Calculations on PtIr [R-3m] with DFT-PBE yield a N(E) within ~0.2 eV of EF of 1.326 states/eV per atom and an average band velocity magnitude at EF of 4.926 10⁵ m/s. With BLYP, we obtain for CoNiSi4(101) surface [P4/mmm] (9.2 Å film) a N(E) within ~0.2 eV of EF of 0.220 states/eV per atom. Calculations on TiNbN2(11-20) surface [P-6m2] (7.3 Å film) with DFT-r2SCAN yield a N(E) within ~0.2 eV of EF of 0.457 states/eV per atom. Calculations on FeCoPtNi(110) surface [P4mm] (3.7 Å film) with DFT-PBE yield a N(E) within ~0.2 eV of EF of 0.980 states/eV per atom, a spin polarization near the Fermi level of -60.34 % and a largest single-site spin moment (m_max) of 3.074 Bohr magnetons.